Computed values

PdS (space group P42/mmc) | HSE | calculated Eg: 1.07 eV [lab value: PdS (P42/m): band gap = 1.6 eV]
ZnCd₇S₈ (space group P3m1, No. 156), (11-20) biaxial strain, ε = +0.8% | Stillinger-Weber (force field) | volume per atom: 24.4 Å3/atom
Al₅CuMoW (space group P4/mmm, No. 123), (001) biaxial strain, ε = -1.6% | EAM (force field) | volume per atom: 16.0 Å3/atom
CoTi (space group Pm-3m, No. 221), (001) biaxial strain, ε = -3% | GGA-PBEsol (remark: not the ground state) | crystal density: 7.141 g/cm^3 | average distance from each atom to its closest neighbor: 2.530 angstrom | shortest Ti–neighbor distance in the first coordination shell: 2.530 angstrom | longest center-to-vertex distance in the Ti coordination polyhedron: 2.530 angstrom | out-of-plane strain normal to (001): 4.199 %
Co2Ni3Si10 (space group I4/mmm) | optB88-vdW (remark: doubtful: it includes the strain energy of another functional's geometry) | enthalpy of formation: -0.31 eV atom⁻¹
Sn₂ZnCdO₆ (space group R3, No. 146), (10-10) biaxial strain, ε = -1.5% | LDA | conduction-band effective mass: 0.19 mₑ
Ta3Co8Al (space group C2/m), at 3 GPa | PW91 | near-Fermi-level density of states (DOS, window half-width ≈ 0.4 eV): 0.672 states/eV per atom
ZrAuPb2 (space group P4/nmm) | PET-MAD-S 1.6 (machine-learned potential) | bulk elastic modulus: 62 GPa
alpha-Zr (space group P63/mmc), -2.4% biaxial strain in the (0001) plane | GGA-PBEsol (remark: doubtful) | energy relative to the unstrained structure: 11.32 meV/atom
tin nitride (space group P31c, No. 159) | PET-OMat-S (machine-learned potential) | enthalpy of formation: 0.25 eV atom⁻¹
Sn₃Ge₃N₈ (space group P-6, No. 174), +2% uniaxial strain parallel to [1-100] | PET-OMAD-S+D3(BJ) (machine-learned potential) | energy relative to the unstrained structure: 1.772 meV/atom | σ (uniaxial, tension positive): 2.142 GPa
Y2O2Se (space group I4/mmm), at 3 GPa | GGA-PBEsol | change in cell volume: -3.070 %